First-principles data

- Rb2GeO2Se (C2/m): HSE06 calculated least direct gap 3.71 eV, calculated band gap with spin-orbit coupling 3.68 eV
- ZnLa4Se2S (P2/m): r²SCAN+rVV10 states at the Fermi level 0.48 per eV per atom
- Nb3Ta4Ti4 (C2/m): r2SCAN electrons per atom (filled shells, Ti 3d) 2.8, band centre from the Fermi level (filled shells, Ti 3d) -1.26 eV, electrons per atom (filled shells, Ta 5d) 4.1, band centre from the Fermi level (filled shells, Ta 5d) -1.61 eV, electrons per atom (filled shells, Nb 4d) 4.5, band centre from the Fermi level (filled shells, Nb 4d) -1.56 eV
- Rb2UTa3O12 (R-3m): r2SCAN states at Fermi level with spin-orbit coupling 0.39 per eV per atom
- Mn2Sr3O6 (R-3c): r²SCAN+U formation energy -2.70 eV per atom
- Cu2TiSc3 (P4mm): r2SCAN reflectance (450 nm) 42 %, reflectance (550 nm) 49 %, reflectance (633 nm) 56 %, reflectance (650 nm) 57 %
- Hf2CoB2 (P4/mbm): r2SCAN nearest neighbours (B–B) 1.77 Å, nearest neighbours (Hf–B) 2.47 Å, nearest neighbours (Co–B) 2.50 Å
- Rh2PbNa2O6 (C2/m): r²SCAN shifted to the HSE06 gap refractive index at 589 nm (perpendicular to the ab plane) 2.09, refractive index at 589 nm (along a) 2.94, refractive index at 589 nm (along b) 2.99